Within HSEsol, CaY2O4 (#227) is found to have a theoretical minimum direct energy gap of 5.92 eV, a theoretical band gap including spin-orbit coupling of 5.80 eV, a D_calc of 4.35 g/cc and an energy above the lowest-energy combination of other phases of 56 meV per atom.
Within r²SCAN, TiNbSbO6 (#2) is found to have a ΔE_f of -2.64 eV atom⁻¹.
The (11-20) face of Mg7HgZn4O12 (#156) was studied in r²SCAN, where its surface energy γ equals 1.76 J/m^2.
The (10-10) face of Zn2TeS (#156) was studied in r2SCAN+rVV10, where its surface energy γ equals 0.37 J/m^2.
MgMo3S4 (#2) was studied in r²SCAN, where its ε_∞ (r2SCAN) equals 11.70.
The (110) surface of Ti2NbAl (Cmcm) was studied in RPBE (remark: on (110), with the saddle 1.59 eV below the gas), where its DFT-RPBE N2 dissociation barrier starting from the gas-phase molecule equals 0.00 eV.
Hf3Re2Ag (P4/mmm) was studied in r²SCAN, where its modulus of elasticity in shear equals 66 GPa and its Young's modulus (Y) equals 175 GPa.
Within r2SCAN+rVV10, MgGa2Te4 (#164) is found to have a D_calc of 5.21 g/cc, an energy above the lowest-energy combination of other phases of 25 meV per atom and an E_coh of 3.10 eV atom⁻¹.
Mg2TaN3 (Cmc21) was studied in r2SCAN+rVV10, where its bulk modulus K equals 131 GPa.
Within r2SCAN+rVV10, BiSbTe (P3m1) is found to have a modulus of elasticity in shear of 22 GPa and a Young's modulus (Y) of 56 GPa.
Within r²SCAN, FeRh5Ga4 (#123) is found to have a D_calc of 10.46 g/cc, an energy above the lowest-energy combination of other phases of 17 meV per atom, an E_coh of 4.96 eV atom⁻¹ and a density of states at the Fermi energy of 0.31 per eV per atom.
Within r2SCAN+rVV10, Rb2(SH)Br (P21/m) is found to have a net magnetization of 0.00 μ_B/atom.
Within r²SCAN, the (100) face of Ag4TeO5 (#15) is found to have an ionisation energy of 5.52 eV.
Within r²SCAN, the (015) face of Ca2Zn5Si (#38) is found to have a surface energy γ of 0.91 J/m^2.
Within HSE06 (with r2SCAN's spin-orbit coupling added), MgHgTe2 (#160) (gap: HSE06, wavelength: 589, thickness: 500) is found to have a theoretical band gap including spin-orbit coupling of 0.79 eV and a theoretical difference between the minimum direct and fundamental band gaps including spin–orbit coupling of 0.00 eV.
Mn3Co4Ge (#139) was studied in RPBE (remark: on (001)), where its electrochemical double layer capacitance per unit area at the RPBE level equals 18.3 μF/cm² and its E_pzc from RPBE equals -0.99 V.